Simulation summary

[GGA-PBEsol] MnCdSn2O6 (space group R3), on the lattice of CaCdSn2O6: largest spin moment on one atom = 4.554 μB
[MACE-MPA-0 (machine-learned potential)] HfMo2N3 (space group P-3m1): formation energy = -0.6 eV per atom
[PBE+D3(BJ)] HfSSe (space group P6_3mc) (remark: doubtful): volume = 23 Å³ per atom
[MACE-MPA-0 (machine-learned potential)] indium niobium oxide InNbO2 (space group R-3m): elastic constant C11 = 144.3 GPa, elastic constant C12 = 84.55 GPa, elastic constant C13 = 20.25 GPa, elastic constant C33 = 83.96 GPa, elastic constant C44 = -7.46 GPa
[GGA-PBEsol] ScInAlN3 (space group I4mm) (remark: doubtful): mean electronic relative permittivity = 9.200
[LDA] Sb2Te3 (space group R-3m), uniaxially strained by -0.75% along [11-20]: lowest optical phonon at the zone centre (negative if imaginary) = 52.55 cm⁻¹
[GGA-PBE] RuCo2NiSi8 (space group P2/m): lowest optical phonon at the zone centre (negative if imaginary) = 64.14 cm⁻¹
[r²SCAN] ordered Hf0.5Ti0.5Se2 (space group R-3m), at p = 6 GPa: volume = 19 Å³ per atom